Task: estimate the r²SCAN ΔSCF on r²SCAN+rVV10 geometries result for an N atom (in NH2; bonded to 2 H, and to 2 Cu of the surface) of the adsorbed product of the step NH3 → NH2* + H* (NH3 dissociates at a bond to H) on clean Cu(111) (coverage 1.14 per nm²) (remark: not checked against measurements; the product may have lower forms).
Answer: work-function-corrected N 1s binding energy shift vs. N with 3 bonded H neighbours in NH3 vapour (Φ of the adsorbate-free surface added) -3.16 eV, initial-state N 1s binding energy shift (vs. N bound to 3 H in gaseous NH3, work function of the adsorbate-free surface added) 1.36 eV and final-state (FS) term of the N 1s CLS (ref. N bound to 3 H in NH3 gas, adsorbate-free surface WF added) -4.52 eV

Q: What does r²SCAN ΔSCF on r²SCAN+rVV10 geometries give for a C atom (bonded to 2 H, O and C) of intact adsorbed EtOH on clean (101) face of TiO2 in the anatase structure (coverage 0.86 per nm²)?
A: The C 1s BE (vs. E_vac of the adsorbate-free surface, one-point calibration to experiment) is 292.16 eV.

Task: estimate the r²SCAN+rVV10//rev-vdW-DF2 result for a CHC adlayer on Al-terminated tetragonal D0₂₃ ZrAl3(110) (1.47 nm² cell) (remark: not checked against measurements; the surface itself rearranges; may be far too high, as forms that rebuild the surface were set aside).
Answer: mean reaction energy per adsorbate for forming the adlayer from CH4(g) and H2(g), at 12.2 nm⁻² 4.04 eV

Task: estimate the rev-vdW-DF2 result for the Zn_n cluster (n = 5) on a 4H-SiC(0001) slab with all top Si atoms singly H-terminated (unreacted with the surface) (remark: the same calculation in r2SCAN+rVV10 missed its lab check; a larger cell may hold a lower, longer shape).
Answer: total energy difference, heaped or upright configuration minus flat-lying configuration -0.19 eV

Q: What does PBEsol on HSE06 geometries give for the S-Ga pair (SGe–GaGe) in α-Ge (at the measured lattice, charge 0, spin 1/2, about C3v symmetry, nucleus: Ge with 4 Ge at 2.45 Å, 6.11 Å from the atom with the most spin, mean of 6 alike) (remark: the cell is far too small for this state; sensitive to the k-mesh; the isotropic part lacks core polarization)?
A: The ⁷³Ge Fermi contact hyperfine interaction is -16.6 MHz and the ⁷³Ge axial hyperfine parameter b (defined by A∥ = a + 2b) is -0.33 MHz.

Q: What does B3LYP-D4/C-PCM with 12 explicit outer waters give for aqueous-phase [Bi(C10H12N2O8)(H2O)2]− (dodecahedral, singlet, ligand bound by 2 amine N and 4 carboxyl O; ligand, in any protonation state: ethylenediaminetetraacetate)?
A: The average distance from bismuth to the coordinated carboxyl oxygen is 2.434 angstrom, the Bi–N(ligand amine) distance (mean) is 2.598 angstrom, the average bismuth–water bond length is 2.700 angstrom, the number of hydrogen bonds donated to outer-sphere water molecules is 4 and the number of hydrogen bonds accepted from outer-sphere water molecules is 10.

Q: What does r2SCAN give for an O atom (bonded to 1 Ga and 3 Zn; 3.52 Å from the defect) at an O vacancy (charge +2; the missing O was bonded to 1 Ga and 2 Zn; nearest metals Zn at 1.8 Å, Ga at 1.9 Å, Zn at 2.2 Å, Ga at 3.1 Å and Zn at 3.4 Å) in gallium zinc oxide (amorphous, 1 Ga per 2 Zn) (remark: such values missed their lab check; a learned potential made the glass; includes a lasting rearrangement of the glass)?
A: The ¹⁷O quadrupole coupling C_Q (eQV_zz/h) is 3.44 MHz and the EFG asymmetry parameter η is 0.81.

Q: What does r2SCAN give for Tc on Zr's site in monoclinic ZrO2 (P21/c) (net spin 0 μB at charge +3 and 1 μB at charge +2)?
A: The configuration coordinate displacement ΔQ for the +3/+2 transition is 1.63 amu^½ Å and the maximum ionic displacement between the +3 and +2 charge states is 0.13 angstrom.

Task: estimate the LAK on r²SCAN geometries result for an H atom (of a hydroxyl; nearest O at 0.975 and 1.94 Å; its O has Ga at 1.88 Å (which has 4 O), In at 2.15 Å (6 O)) at interstitial H (charge +1; as a hydroxyl; nearest metals Ga at 2.4 Å, Ga at 2.6 Å, In at 2.7 Å, Ga at 2.8 Å and Ga at 3.0 Å) in amorphous In-Ga-Zn oxide (In:Ga:Zn = 2:3:1) (remark: such values missed their lab check, which had only other elements; a learned potential made the glass).
Answer: C_Q(²H) 0.258 MHz and EFG asymmetry parameter η 0.08

Q: What does HSE06 (partly with r²SCAN force constants) + T-matrix and Boltzmann transport give for La substituting for In (LaIn) in cubic InAs (No. 216) (neutral, 1e20 defects/cm³) (remark: the same calculation in r2SCAN missed its lab check; from a small supercell, whose images affect the defect strongly)?
A: The κ_lat at room temperature with boundary scattering (L = 20 nm) is 2.67 W m-1 K-1, the κ_lat at room temperature with boundary scattering (L = 100 nm) is 4.85 W m-1 K-1 and the κ_lat at room temperature with boundary scattering (L = 1000 nm) is 7.63 W m-1 K-1.

Q: What does BEEF-vdW on rev-vdW-DF2 geometries give for an ordered monolayer of the phosphonic acid C11H25O3P (R-PO(OH)2 → RPO3H* + H*, R = undecyl, H* on a surface anion) on bare wurtzite ZnO(10-10) (2.98 molecules per nm², 1 per cell) (remark: this kind of calculation missed its lab check; such changes were mostly too negative)?
A: The coating-induced vacuum level shift without band bending is -0.48 eV.

Q: What does HISS give for near-interfacial V_O in a stack of nitrided SiO2 on the polar basal planes of 4H-SiC (0.4 Å into the amorphous SiO2 from interface 1, the Si face, (0001), of 4H-SiC against nitrided SiO2, total charge 0, reaction: Si-Si + HCl → Si-Cl + H-Si) (remark: one path at one site in one model; may include a change elsewhere in the stack; not checked against measurements)?
A: The energy barrier from the initial state to the transition state is 0.93 eV, the energy of the transition state relative to the final state is 2.10 eV and the ΔE = E_final − E_initial is -1.17 eV.

Task: estimate the r²SCAN on HSE06 geometries result for a vacancy of Ge next to a vacancy of O in α-quartz GeO2 (P3121) (charge +1, spin 1/2, about C1 symmetry, nucleus: O with 1 Ge at 1.77 Å, with the most spin).
Answer: eQV_zz/h at the ¹⁷O nucleus -14.2 MHz and spin-up minus spin-down electron count in the atom's Voronoi cell 0.938 electrons

Q: What does PBEsol give for the band of the antisymmetric Ge-H stretch of GeH3 bonded to Si (2 modes per cell) at the reacting site after the step Ge2H6(g) → GeH3* + GeH3* (at the two atoms of one dimer (bare Si and bare Sn)) on Si(001)-(2×1) surface terminated with hydrogen except at the reaction site (2.4 nm² cell) (remark: not checked against measurements; the product may have lower forms; rough, from few k-points)?
A: The IIR per cell (in-plane, x + y) is 290 km/mol.

Task: estimate the rev-vdW-DF2 result for an ordered monolayer of the carboxylic acid C12H24O3 (R-COOH → RCOO* + ½ H2, R = 11-hydroxyundecyl) on bare Rh(111) (5.36 molecules per nm², 1 per cell) (remark: this kind of calculation missed its lab check).
Answer: monolayer thickness d between the uppermost atoms of the uncoated substrate and of the molecules, neglecting H 17.5 angstrom

Q: What does r2SCAN give for RuSi (Pm-3m) (under a constant hydrostatic pressure of 4 GPa, in tension along [111], other stresses relaxed, stress and strain counted from the hydrostatic state)?
A: The true stress at 1% tensile strain is 2.26 GPa, the true stress at 2.5% tensile strain is 5.72 GPa, the true stress at 5% tensile strain is 10.9 GPa and the true stress at 7.5% tensile strain is 15.1 GPa.

Task: estimate the TASK result for vacant Ga site near the interface of pseudomorphic Al0.25Ga0.75N on GaN(0001) (6.2 Å into the GaN from interface 1, the Ga face, (0001), of GaN against Al0.25Ga0.75N, at a site bonded to 4 N) (remark: one site in one model; a broken-symmetry spin state; the same calculation in HSE06 missed its lab check).
Answer: U_eff (q = 0) 0.83 eV

Task: estimate the r2SCAN result for an In atom (bonded to 5 O; to 6 O without the defect; 2.17 Å from the defect) at an O vacancy (charge 0; the missing O was bonded to 2 In, 1 Ga and 1 Zn; nearest metals Zn at 1.5 Å, Ga at 1.7 Å, In at 2.2 Å, In at 2.7 Å and In at 3.2 Å) in amorphous In-Ga-Zn-O (In:Ga:Zn = 3:2:1) (remark: such values missed their lab check, which had only other elements; a learned potential made the glass).
Answer: ¹¹⁵In C_Q 217 MHz and EFG asymmetry parameter η 0.26

Task: estimate the RPBE on r²SCAN+rVV10 geometries result for a shorted metal-ferroelectric-metal structure of Pca2_1 HfO2(111) with Ru(0001) as top and bottom electrodes (6 cation planes thick, hcp Ru strained to fit the film, abrupt single-domain model, polarization counted from cubic fluorite, with 1/2 O added for each outermost cation at its top interface, at the top electrode) (remark: the same calculation in r2SCAN+rVV10 missed its lab check; includes any change in the interface's bonding).
Answer: change in electron Schottky barrier height on polarization reversal (P away from minus toward the electrode) -0.11 eV

Task: estimate the r²SCAN on HSE06 geometries result for Rh substituting for Hf (RhHf) in ordered Hf0.5Zr0.5O2 (No. 7) (polar orthorhombic phase, Hf and Zr in alternate (001) planes, charge 0, spin 1/2, about C1 symmetry, nucleus: O with 1 Hf at 2.02 Å and 2 Zr at 2.02 to 2.13 Å, 2.81 Å from the atom with the most spin).
Answer: spin-up minus spin-down electron count in the atom's Voronoi cell 0.017 electrons

Task: estimate the LAK on r²SCAN geometries result for an O atom (neighbours Ga at 1.95 Å (which has 3 O), Ga at 2.00 Å (5 O), In at 2.10 Å (3 O), In at 2.58 Å (5 O); 2.59 Å from the defect) at an O vacancy holding one H (charge -1; as H on metal; the missing O was bonded to 1 In and 2 Ga; nearest metals In at 1.8 Å, Ga at 2.0 Å, Ga at 2.2 Å, Ga at 3.3 Å and Ga at 3.5 Å) in indium gallium oxide (amorphous, 1 In per 5 Ga) (remark: such values missed their lab check; a learned potential made the glass; metals trap two of the electrons, and in HSE06 such forms are almost never as stable as charge +1).
Answer: ¹⁷O quadrupole coupling C_Q (eQV_zz/h) 4.24 MHz and EFG asymmetry parameter η 0.36

Q: What does optB86b-vdW give for HfSSe (S-Hf-Se upward) on HfS2, AbC CaB stacked heterobilayer (sites lettered from the bottom, anions in capitals, strained to a common lattice) (remark: not checked against measurements; sensitive to the choice of valence shells)?
A: The stacking energy relative to AbC AbC is 74.70 meV per unit cell and the perpendicular distance between facing atomic planes of neighbouring layers is 3.493 angstrom.

Q: What does transition-state theory on RPBE with r²SCAN+rVV10's prefactor give for a single Zr adatom on Pt(111) (remark: the same calculation in r2SCAN+rVV10 missed its lab check on barriers)?
A: The single-path hopping rate in the most favourable direction at 25 °C is 3.1e+09 s⁻¹, the single-path hopping rate in the most favourable direction at 100 °C is 1.2e+10 s⁻¹, the single-path hopping rate in the most favourable direction at 250 °C is 5.9e+10 s⁻¹ and the single-path hopping rate in the most favourable direction at 400 °C is 1.4e+11 s⁻¹.

Q: What does r2SCAN give for Si3Ge (P-4m2) with Se on 6.25% of the Ge sites (7.5×10²⁰ cm⁻³) (ordered alloy, periodic array of neutral dopants, at the undoped r2SCAN lattice) (remark: not checked against measurements)?
A: The average linear lattice strain if the cell were allowed to relax is 0.057 %, the relative change in lattice parameter c on relaxing the cell is 0.229 %, the lattice strain perpendicular to the c axis upon cell relaxation is -0.029 %, the lattice strain Δa/a0 normalised by the number of dopant atoms per unit volume is 0.76 Å3 and the computed lattice-strain contribution to the doping-induced band gap change is -0.009 eV.